First-principles data

| formula | symmetry | case | functional | remark | result |
|---|---|---|---|---|---|
| non-crystalline Al2O3 with 7.2 surface OH groups per square nanometer | - | isopropoxodimethylaluminium adsorbed on a full inhibitor layer of acetic acid (bound by AcOH + OH* → C2H3O2* + H2O; 5.4 per nm²), 1.11 nm² cell | HSE06-D3(BJ)//r²SCAN+rVV10 | not checked against measurements; one patch of a glass that a learned potential made; the reference layer relaxed to a lower form; the slab has a lower form | adsorption energy for molecular (undissociated) adsorption, negative if favourable -1.45 eV |
| gaseous BMe(NH2)2⁺ | - | doublet, cation of: diamino(methyl)borane | ωB97X-D3(BJ) | - | zero-point energy correction 2.562 eV |
| the gas-phase dissociative electron attachment e⁻ + TiF(OH) → TiF⁻ + OH | - | - | B2GP-PLYP-D3(BJ)//ωB97X-D3(BJ) | not checked against measurements | thermodynamic threshold (T = 0 K) 4.39 eV |
| zinc-blende GaAs | F-43m | interstitial N, charge -1, atom: As with 1 N at 1.84 Å and 3 Ga at 2.37 to 2.69 Å, 1.8 Å from the defect | PBEsol ΔSCF on r²SCAN geometries | such values missed their lab check; one k-point can split like atoms by about 0.3 eV | As 3d core-level shift relative to the perfect crystal -0.70 eV |
| N-vacancy center plus extra O in the near-interface region of the Si3N4/Si(001) structure | - | 0.1 Å into the Si from interface 1 | HSE06 | one site in one model; not checked against measurements | passivation reaction energy ΔEr (products minus reactants, O2 molecules as the atom reservoir, EF at mid-gap of Si) -5.33 eV; passivation reaction energy (negative if exothermic) from H2O, releasing H2 (Fermi level at mid-gap of Si) -2.71 eV |
| diamond cubic Si | Fd-3m | In on Si's site next to interstitial Cu, in its lowest form at each charge | HSE06 | - | P_min (q = 0), lowest principal value of the elastic dipole tensor Pij (P > 0 for expansion) 10.1 eV; P2 (q = 0), elastic dipole tensor eigenvalue with P1 ≤ P2 ≤ P3 (positive for expansion) 10.7 eV; maximum eigenvalue of the elastic dipole tensor Pij for q = 0 (positive = expansive) 11.0 eV |
| wurtzite Al0.75Sc0.25N containing 16.7 at.% gallium relative to total cations | - | (0001) film at +3% biaxial strain, one quasi-random Al28Sc12Ga8N48 cell | PBEsol | the same calculation in r2SCAN+rVV10 missed its lab check | electromechanical coupling coefficient k_t² 29.4 % |
| Mg in place of one Ru atom 3.0 Å below the Ru(10-10) surface | - | - | r²SCAN+rVV10 on rescaled rev-vdW-DF2 geometries | the same calculation in rev-vdW-DF2 missed its lab check on pure metals | energy to replace one ruthenium atom with magnesium using the elemental solids as reservoirs 0.65 eV; energy of segregation from the corresponding site 4.6 Å deep to this site (negative if favorable) -0.03 eV |